Formula, System, Functional, Remark, Result
amorphous gallium-zinc oxide (5:1 Ga:Zn), "Ga atom (bonded to 3 O and 1 H; to 4 O without the defect; 1.73 Å from the defect) at an O vacancy holding two H (charge +2; as one H on metal and a hydroxyl; the missing O was bonded to 3 Ga; nearest metals Ga at 1.8 Å, Ga at 1.8 Å, Ga at 2.5 Å, Ga at 3.3 Å and Ga at 3.4 Å)", DFT (r2SCAN), such values missed their lab check; a learned potential made the glass, nuclear quadrupole coupling constant C_Q of ⁷¹Ga 26.3 MHz; asymmetry ηQ of the quadrupole coupling tensor 0.79
amorphous gallium-zinc oxide (2:1 Ga:Zn), "Ga atom (bonded to 5 O; 3.60 Å from the defect) at an O vacancy with one H 2.0 Å away (charge -1; as H on metal; the missing O was bonded to 2 Ga and 2 Zn; the metals nearest to the vacant site are Ga at 1.5 Å, Zn at 1.6 Å, Ga at 2.0 Å, Zn at 2.7 Å and Zn at 2.8 Å)", LAK on r2SCAN geometries, such values missed their lab check; a learned potential made the glass; metals trap two of the electrons, nuclear quadrupole coupling constant C_Q of ⁷¹Ga -6.7 MHz
amorphous indium-gallium oxide (1:5 In:Ga), "Ga atom (bonded to 4 O; to 5 O without the defect; 2.17 Å from the defect) at an O vacancy (charge 0; the missing O was bonded to 3 Ga; nearest metals Ga at 1.7 Å, Ga at 2.2 Å, Ga at 2.2 Å, Ga at 3.4 Å and Ga at 3.5 Å)", LAK on r2SCAN geometries, such values missed their lab check; a learned potential made the glass; includes a lasting rearrangement of the glass, nuclear quadrupole coupling constant C_Q of ⁷¹Ga -18.5 MHz
amorphous form of Ga2O3, "Ga atom (bonded to 4 O at 1.82 to 1.88 Å) (the higher in coupling of 2 such), quenched structure 6, no defects", LAK on r2SCAN geometries, such values missed their lab check; a learned potential made the glass, nuclear quadrupole coupling constant C_Q of ⁷¹Ga 13.4 MHz